## Al₃Cu₂NiLu₃ (#189)
r2SCAN meta-GGA results
density ρ: 8.28 g/cm^3
decomposition energy (negative if stable): -5 meV/atom
cohesive energy (E_coh): 4.57 eV/atom
D(EF): 0.62 per eV per atom

## BiSn₂Al₂Na₃ (#36)
r²SCAN+rVV10 results
density ρ: 4.39 g/cm^3
decomposition energy (negative if stable): 95 meV/atom
cohesive energy (E_coh): 2.71 eV/atom
D(EF): 0.236 per eV per atom

## VRuIrZn (P4/nmm)
r2SCAN meta-GGA results
density ρ: 12.73 g/cm^3
decomposition energy (negative if stable): -44 meV/atom
cohesive energy (E_coh): 5.34 eV/atom
D(EF): 0.13 per eV per atom

## Ru8B7P (Amm2)
r2SCAN meta-GGA results
density ρ: 9.06 g/cm^3
decomposition energy (negative if stable): 31 meV/atom
cohesive energy (E_coh): 6.43 eV/atom
D(EF): 0.31 per eV per atom

## NiAgF₃ (#162)
r²SCAN+U results
density ρ: 5.27 g/cm^3
decomposition energy (negative if stable): 116 meV/atom

## CsRuP₂O₈ (#12)
r2SCAN meta-GGA results
density ρ: 3.79 g/cm^3
decomposition energy (negative if stable): 9 meV/atom
cohesive energy (E_coh): 5.03 eV/atom

## LiFeO₅S (#2)
r2SCAN meta-GGA results
density ρ: 3.33 g/cm^3
cohesive energy (E_coh): 4.64 eV/atom

## LuKF₄ (#88)
DFT (PBE) results
density ρ: 5.09 g/cm^3
decomposition energy (negative if stable): 62 meV/atom
cohesive energy (E_coh): 5.20 eV/atom
experiment: LuKF4 (phase not stated): density 5.2 g/cm³

## V₂H (#131)
r2SCAN meta-GGA results
density ρ: 5.71 g/cm^3
decomposition energy (negative if stable): 108 meV/atom
cohesive energy (E_coh): 3.97 eV/atom
D(EF): 0.37 per eV per atom

## Ni₃Mg₂F₁₂ (#148)
r²SCAN+U results
density ρ: 4.01 g/cm^3
decomposition energy (negative if stable): 29 meV/atom

## VMn₂O₅ (#9)
r²SCAN+U results
density ρ: 4.82 g/cm^3
decomposition energy (negative if stable): 69 meV/atom

## SO₂Cl₅P (#1)
r²SCAN+D4 results
density ρ: 2.02 g/cm^3
decomposition energy (negative if stable): 9 meV/atom

## beta-Al₁₂Mg₁₇
r2SCAN meta-GGA results
density ρ: 2.15 g/cm^3
decomposition energy (negative if stable): 0 meV/atom
cohesive energy (E_coh): 2.51 eV/atom
D(EF): 0.35 per eV per atom

## Cd₃Lu (#63)
r2SCAN meta-GGA results
density ρ: 9.47 g/cm^3
decomposition energy (negative if stable): -24 meV/atom
cohesive energy (E_coh): 2.14 eV/atom
D(EF): 0.38 per eV per atom

## HgK₄P₂ (#166)
r²SCAN+rVV10 results
density ρ: 2.84 g/cm^3
cohesive energy (E_coh): 2.13 eV/atom

## SnMn (#194)
r2SCAN meta-GGA results
density ρ: 6.94 g/cm^3
decomposition energy (negative if stable): 65 meV/atom
cohesive energy (E_coh): 3.23 eV/atom
D(EF): 0.36 per eV per atom

## CuZrGe (#62)
DFT (PBE) results
density ρ: 7.68 g/cm^3
decomposition energy (negative if stable): -52 meV/atom
cohesive energy (E_coh): 5.08 eV/atom
D(EF): 0.45 per eV per atom

## CrCsCl₃ (#140)
r²SCAN+U results
density ρ: 3.59 g/cm^3
decomposition energy (negative if stable): 16 meV/atom

## RbFeO2 (Ima2)
r²SCAN+U results
density ρ: 4.22 g/cm^3
decomposition energy (negative if stable): 11 meV/atom

## VTiS₂ (#164), nonmagnetic calculation
r2SCAN meta-GGA results
density ρ: 4.82 g/cm^3
cohesive energy (E_coh): 5.11 eV/atom
D(EF): 0.65 per eV per atom

## AlThF7 (P21)
r2SCAN meta-GGA results
density ρ: 5.16 g/cm^3
decomposition energy (negative if stable): 7 meV/atom
cohesive energy (E_coh): 5.92 eV/atom

## Li3TiV3O8 (R-3m)
r²SCAN+U results
density ρ: 3.98 g/cm^3
decomposition energy (negative if stable): 35 meV/atom

## CoZnSi₂O₆ (#15)
r²SCAN+U results
density ρ: 4.16 g/cm^3
decomposition energy (negative if stable): 12 meV/atom

## AgLiF₄ (#140)
r2SCAN meta-GGA results
density ρ: 4.51 g/cm^3
decomposition energy (negative if stable): 32 meV/atom
cohesive energy (E_coh): 3.18 eV/atom